Computed values

Task: estimate the PBEsol result for the (11$\bar{2}$0) Ga$_4$BAs$_3$Sb$_2$ surface (R3m) (t$_{film}$ = 8.0 Å).
Answer: electron affinity χ 4.25 eV

Task: estimate the PET-OMat-S (machine-learned potential) result for a (110)-oriented surface of La$_2$Rh$_2$Ga intermetallic (Cmce) (t$_{film}$ = 7.6 Å).
Answer: γ$_{surf}$ 0.97 J/m²

Q: What does MS0 give for a (110)-oriented surface of CaPtAl$_4$ intermetallic (Cmcm) (t$_{film}$ = 12.1 Å) (remark: doubtful: it includes the strain energy of another functional's geometry)?
A: The γ$_{surf}$ is 1.30 J/m².

Task: estimate the r2SCAN result for CaNiAgGe (calcium nickel silver germanide) (P4/nmm).
Answer: DOS within ~0.4 eV of E$_F$ 0.571 states/eV per atom

Task: estimate the PBEsol result for the $\mathrm{Co_{Mn}}^{0}$ defect (next to 8 Mn) in Mn$_4$Co$_3$ intermetallic (R$\bar{3}$) (28-atom simulation cell, Co-rich chemical potentials) (remark: doubtful).
Answer: formation energy 0.02 eV

Q: What does r2SCAN give for the $\mathrm{Se_{Te}}$ defect in stannite Cu$_2$CdSnTe$_4$ (sublattice concentration 1/16)?
A: The a is 6.234 angstrom, the unit cell dimension c is 12.30 angstrom, the average bond length at the dopant site (4 nearest neighbors) is 2.560 angstrom and the ΔV/V (per-atom volumes) is -1.226 %.

Task: estimate the PBEsol result for Hg substituting for Ga in Ca3GaO (Pm-3m) (1 in 7).
Answer: DOS within ~0.4 eV of E$_F$ 0.569 states/eV per atom

Task: estimate the PBEsol result for the $\mathrm{Pt_{W}}$ defect in D019 WIr$_3$ (sublattice concentration 1/6).
Answer: DOS within ~0.4 eV of E$_F$ 0.701 states/eV per atom

Task: estimate the r2SCAN result for VW intermetallic (Fd$\bar{3}$m).
Answer: a 6.155 angstrom

Task: estimate the vdW-DF-cx result for a (001)-oriented surface of Ba$_2$Pb intermetallic (Pnma) (t$_{film}$ = 21.2 Å) (remark: doubtful: it includes the strain energy of another functional's geometry).
Answer: γ$_{surf}$ 0.77 J/m²

Task: estimate the HSEsol result for the (110) thortveitite-type Sc$_2$Ge$_2$O$_7$ surface (t$_{film}$ = 15.4 Å).
Answer: calculated VBM–CBM gap 5.86 eV

Task: estimate the PET-OMAD-S+D3(BJ) (machine-learned potential) result for Al$_2$S$_2$Te (I4$_1$md).
Answer: bulk modulus K 29 GPa